First-principles data

A Br atom (bonded to 3 Cu of the surface; one of 2 alike) of reacted SnBr4 (split into Br2Sn (on Cu) and 2 × Br (on Cu)) on bare Cu(111) (coverage 1.14 per nm²) was studied in RPBE ΔSCF on r²SCAN+rVV10 geometries (remark: its lab check passed, but had no case like this; other products may be lower), where its core-level Br 3d5/2 binding energy (from the Fermi level, calibrated to one measured line) equals 68.80 eV.
A Br atom (bonded to Ge of the surface) of reacted Br2 (split into Br (on Ge) and Br (on Si)) on Si$_{0.5}$Ge$_{0.5}$(100)-(2×1):H with one H per dimer atom (adsorbate coverage of 0.82 per nm²) was studied in PBEsol ΔSCF on r²SCAN+rVV10 geometries (remark: its lab check passed, but had no case like this; one random arrangement of the alloy; other products may be lower), where its core-level Br 3d5/2 binding energy (from the vacuum level of the adsorbate-free surface, calibrated to one measured line) equals 73.53 eV.
Within r²SCAN ΔSCF on r²SCAN+rVV10 geometries, a Br atom (bonded to Hf) of intact adsorbed HfBr4 on Mo(110), with half a layer of O in threefold hollows (2×1) (coverage 0.89 per nm²) (remark: its lab check passed, but had no case like this; partly dissociated, with a bond stretched by over 18%) is found to have a core-level Br 3d5/2 binding energy (from the Fermi level, calibrated to one measured line) of 68.99 eV.
Within PBEsol ΔSCF on r²SCAN+rVV10 geometries, a Br atom (bonded to Br) of intact adsorbed Br2 on Ir(111), with a quarter layer of O in fcc hollows (2×2) (coverage 0.98 per nm²) (remark: at best metastable, as a reacted form is lower) is found to have a core-level Br 3d5/2 binding energy (from the Fermi level, calibrated to one measured line) of 66.96 eV.
Within HSE06 ΔSCF on r²SCAN+rVV10 geometries, a Br atom (bonded to Hf; one of 3 alike) of intact adsorbed HfBr4 on amorphous Al2O3 with 7.2 OH per nm² (coverage 0.90 per nm²) (remark: its lab check passed, but had no case like this; one small patch, and a learned potential made the glass; the surface is metastable, as it has a lower form; a bond of the surface opens) is found to have a core-level Br 3d5/2 binding energy (from the vacuum level of the adsorbate-free surface, calibrated to one measured line) of 73.17 eV.
Within PBEsol ΔSCF on r²SCAN+rVV10 geometries, a Br atom (bonded to Zr of the surface) of reacted HBr (split into Br (on Zr) and H (on O)) on pristine ($\bar{1}$11) facet of m-ZrO$_2$ (adsorbate coverage of 0.75 per nm²) (remark: its lab check passed, but had no case like this; other products may be lower) is found to have a core-level Br 3d5/2 binding energy (from the vacuum level of the adsorbate-free surface, calibrated to one measured line) of 73.64 eV.
Within HSE06 ΔSCF on r²SCAN+rVV10 geometries, a Br atom (bonded to H, and to Hf of the surface) of intact adsorbed HBr on bare monoclinic HfO2(-111) (coverage 0.76 per nm²) (remark: its lab check passed, but had no case like this; at best metastable, as a reacted form is lower) is found to have a core-level Br 3d5/2 binding energy (from the vacuum level of the adsorbate-free surface, calibrated to one measured line) of 76.92 eV.
Within RPBE ΔSCF on r²SCAN+rVV10 geometries, a Br atom (bonded to Si of the surface) of reacted HBr (split into Br (on Si) and H (on Si)) on bare Pnma-NiSi(010) (shortest cell edge along b) (adsorbate coverage of 0.89 per nm²) (remark: its lab check passed, but had no case like this; the thin slab distorts; the surface is metastable, as it has a lower form; other products may be lower) is found to have a core-level Br 3d5/2 binding energy (from the Fermi level, calibrated to one measured line) of 68.87 eV.
A Br atom (bonded to Hf; one of 4 alike) of intact adsorbed HfBr4 on amorphous Si$_3$N$_4$ bearing 4.3 NH$_2$ groups and 4.3 NH groups per square nanometer (adsorbate coverage of 0.86 per nm²) was studied in r²SCAN ΔSCF on r²SCAN+rVV10 geometries (remark: its lab check passed, but had no case like this; one small patch, and a learned potential made the glass; the surface is metastable, as it has a lower form; at best metastable, as a reacted form is lower), where its core-level Br 3d5/2 binding energy (from the vacuum level of the adsorbate-free surface, calibrated to one measured line) equals 72.63 eV.
A Br atom (bonded to Si of the surface; one of 2 alike) of reacted Br2 (split into 2 × Br (on Si)) on bare Si(100) slab with p(2×2) dimer buckling (adsorbate coverage of 0.85 per nm²) was studied in r²SCAN ΔSCF on r²SCAN+rVV10 geometries (remark: its lab check passed, but had no case like this; other products may be lower), where its core-level Br 3d5/2 binding energy (from the vacuum level of the adsorbate-free surface, calibrated to one measured line) equals 74.14 eV.
Within PBEsol ΔSCF on r²SCAN+rVV10 geometries, a Br atom (bonded to Ti, and to Ru of the surface; one of 4 alike) of intact adsorbed TiBr4 on RuAl(110) (clean surface) (adsorbate coverage of 1.00 per nm²) (remark: its lab check passed, but had no case like this; partly dissociated, with a bond stretched by over 18%; at best metastable, as a reacted form is lower) is found to have a core-level Br 3d5/2 binding energy (from the Fermi level, calibrated to one measured line) of 68.96 eV.
A Br atom (bonded to Ge; one of 4 alike) of gaseous germanium tetrabromide (GeBr4) (single molecule in vacuum) was studied in RPBE ΔSCF on r²SCAN+rVV10 geometries, where its core-level Br 3d5/2 binding energy (from the vacuum level, calibrated to one measured line) equals 76.30 eV and its core-level Br 3d5/2 binding-energy shift (relative to Br bonded to H in gaseous HBr) equals -1.06 eV.
A Br atom (bonded to Al of the surface) of reacted HBr (split into Br (on Al) and H (on Al)) on clean Al(111) (adsorbate coverage of 0.91 per nm²) was studied in PBEsol ΔSCF on r²SCAN+rVV10 geometries (remark: its lab check passed, but had no case like this; other products may be lower), where its core-level Br 3d5/2 binding energy (from the Fermi level, calibrated to one measured line) equals 68.49 eV.
Within r²SCAN ΔSCF on r²SCAN+rVV10 geometries, a Br atom (in Br2Si; bonded to Si, and to Ru of the surface) of reacted SiBr4 (split into Br2Si (on O and Ru) and 2 × Br (on Ru)) on Ru(0001) surface with a 1/4 ML p(2×2) oxygen adlayer in hcp hollow sites (adsorbate coverage of 0.99 per nm²) (remark: its lab check passed, but had no case like this; other products may be lower) is found to have a core-level Br 3d5/2 binding energy (from the Fermi level, calibrated to one measured line) of 68.88 eV.
Within PBEsol ΔSCF on r²SCAN+rVV10 geometries, a Br atom (bonded to 3 F) of gaseous bromine trifluoride (BrF3) (isolated molecule) is found to have a core-level Br 3d5/2 binding energy (from the vacuum level, calibrated to one measured line) of 81.82 eV and a core-level Br 3d5/2 binding-energy shift (relative to Br bonded to H in gaseous HBr) of 4.46 eV.
Within RPBE ΔSCF on r²SCAN+rVV10 geometries, a Br atom (bonded to In; one of 3 alike) of gaseous indium tribromide (InBr3) (single molecule in vacuum) (remark: its lab check passed, but lacked some of these elements) is found to have a core-level Br 3d5/2 binding energy (from the vacuum level, calibrated to one measured line) of 75.99 eV and a core-level Br 3d5/2 binding-energy shift (relative to Br bonded to H in gaseous HBr) of -1.37 eV.
Within RPBE ΔSCF on r²SCAN+rVV10 geometries, a Br atom (bonded to Ti; one of 4 alike) of gaseous titanium tetrabromide (TiBr4) (isolated molecule) is found to have a core-level Br 3d5/2 binding energy (from the vacuum level, calibrated to one measured line) of 75.95 eV and a core-level Br 3d5/2 binding-energy shift (relative to Br bonded to H in gaseous HBr) of -1.41 eV.
A Br atom (bonded to B; one of 3 alike) of gaseous boron tribromide (BBr3) (single molecule in vacuum) was studied in RPBE ΔSCF on r²SCAN+rVV10 geometries, where its core-level Br 3d5/2 binding energy (from the vacuum level, calibrated to one measured line) equals 76.62 eV and its core-level Br 3d5/2 binding-energy shift (relative to Br bonded to H in gaseous HBr) equals -0.74 eV.
A Br atom (bonded to H, and to Rh of the surface) of intact adsorbed HBr on clean Rh(111) (adsorbate coverage of 1.01 per nm²) was studied in r²SCAN ΔSCF on r²SCAN+rVV10 geometries (remark: at best metastable, as a reacted form is lower), where its core-level Br 3d5/2 binding energy (from the Fermi level, calibrated to one measured line) equals 70.56 eV.
A Br atom (bonded to Hf; accepting an H bond from O; one of 4 alike) of intact adsorbed HfBr4 on OH-terminated 4H-SiC(0001) (one OH per surface Si atom) (adsorbate coverage of 1.02 per nm²) was studied in HSE06 ΔSCF on r²SCAN+rVV10 geometries (remark: its lab check passed, but had no case like this; an idealized termination), where its core-level Br 3d5/2 binding energy (from the vacuum level of the adsorbate-free surface, calibrated to one measured line) equals 72.73 eV.
Within r²SCAN ΔSCF on r²SCAN+rVV10 geometries, a Br atom (bonded to 2 Zn of the surface) of reacted HBr (split into Br (on Zn) and H (on O)) on bare a-InGaZnO$_4$ (adsorbate coverage of 0.86 per nm²) (remark: its lab check passed, but had no case like this; one small patch, and a learned potential made the glass; other products may be lower) is found to have a core-level Br 3d5/2 binding energy (from the vacuum level of the adsorbate-free surface, calibrated to one measured line) of 74.93 eV.
A Br atom (in Br4Hf; bonded to Hf, and to 3 W of the surface; one of 2 alike) of reacted HfBr4 (split into Br2Hf (on W) and 2 × Br (on W)) on bare W(110) (coverage 0.88 per nm²) was studied in PBEsol ΔSCF on r²SCAN+rVV10 geometries (remark: its lab check passed, but had no case like this; other products may be lower), where its core-level Br 3d5/2 binding energy (from the Fermi level, calibrated to one measured line) equals 70.00 eV.
Within RPBE ΔSCF on r²SCAN+rVV10 geometries, a Br atom (bonded to Ta; Br-Ta 2.42 Å; one of 3 alike) of gaseous tantalum pentabromide (TaBr5) (isolated molecule) (remark: its lab check passed, but lacked some of these elements) is found to have a core-level Br 3d5/2 binding energy (from the vacuum level, calibrated to one measured line) of 76.07 eV and a core-level Br 3d5/2 binding-energy shift (relative to Br bonded to H in gaseous HBr) of -1.29 eV.
Within HSE06 ΔSCF on r²SCAN+rVV10 geometries, a Br atom (bonded to Al; one of 3 alike) of gaseous aluminium tribromide (AlBr3) (isolated molecule) (remark: its lab check passed, but lacked some of these elements) is found to have a core-level Br 3d5/2 binding energy (from the vacuum level, calibrated to one measured line) of 76.44 eV and a core-level Br 3d5/2 binding-energy shift (relative to Br bonded to H in gaseous HBr) of -0.92 eV.